crystal  symmetry  system  theory  computed E<sub>g</sub> [eV]  measured
CaPbTe2  R-3m  (11-20) surface, 9.0 Å film  RPBE  1.47  -
zinc telluride(110) surface  F-43m  t<sub>film</sub> = 13.1 Å  HSE06@PBE  2.44  bulk ZnTe (zinc blende, F-43m): band gap 2.25 eV
SiSn(100) surface  I-4m2  t<sub>film</sub> = 16.1 Å  RPBE  0.00  -
cadmium indium selenide  I-42m  -  PBE+D3  0.79  CdIn2Se4 (α, P-42m): band gap 1.51 eV (indirect, absorption edge)
Al<sub>6</sub>Ni(11-20) surface  R-3m  t<sub>film</sub> = 7.0 Å  r²SCAN  0.00  -
MoSeTe  P-3m1  -  GLLB-SC  0.78  -
Al<sub>2</sub>AsSb(11-20) surface  R3m  t<sub>film</sub> = 4.2 Å  PBEsol+D3(BJ)  1.67  -
BrClCsTl  P4mm  -  PBEsol  2.89  -